Computed values

Crystal  Case  Theory  Result
low quartz (O2Si)  iron substituting for silicon, charge -2, spin 2, about C2 symmetry, nucleus: O with 1 Si at 1.55 Å and 1 Fe at 1.95 Å, 1.95 Å from the atom with the most spin, mean of 2 alike  DFT-HSE06  isotropic ¹⁷O hyperfine coupling a -9.64 MHz; axial ¹⁷O hyperfine coupling b (A∥ = a + 2b) -1.21 MHz; quadrupole coupling eQVzz/h of ¹⁷O -2.72 MHz; field-gradient asymmetry η 0.52; net spin on the atom (in its Voronoi cell) 0.063 electrons; net s spin on the atom (in its PAW sphere) 0.004 electrons
baddeleyite-type HfO2  manganese substituting for hafnium, charge -1, spin 2, about C1 symmetry, nucleus: O with 1 Mn at 1.93 Å and 2 Hf at 2.04 to 2.05 Å, 1.93 Å from the atom with the most spin  DD-PBE0 on HSE06 geometries  isotropic ¹⁷O hyperfine coupling a -0.49 MHz; axial ¹⁷O hyperfine coupling b (A∥ = a + 2b) 2.04 MHz; quadrupole coupling eQVzz/h of ¹⁷O -2.93 MHz; net spin on the atom (in its Voronoi cell) -0.013 electrons